{"compound": "isolated neutral Be–Nb atom pair", "system": "lowest unrestricted SCF solution located", "method": "scalar-relativistic LDA", "remark": "unlike r2SCAN's", "excess of α over β electrons at an interatomic distance of 1.6 Å": 1}
{"compound": "isolated neutral Tc–Pt atom pair", "system": "lowest unrestricted SCF solution located", "method": "scalar-relativistic r²SCAN", "excess of α over β electrons at an interatomic distance of 0.9 Å": 5, "excess of α over β electrons at an interatomic distance of 1 Å": 3, "excess of α over β electrons at an interatomic distance of 1.1 Å": 3, "excess of α over β electrons at an interatomic distance of 1.2 Å": 1, "excess of α over β electrons at an interatomic distance of 1.3 Å": 1, "excess of α over β electrons at an interatomic distance of 1.4 Å": 1}
{"compound": "isolated neutral C–Cl atom pair", "system": "lowest unrestricted SCF solution located", "method": "scalar-relativistic LDA", "remark": "unlike r2SCAN's", "excess of α over β electrons at an interatomic distance of 0.2 Å": 1}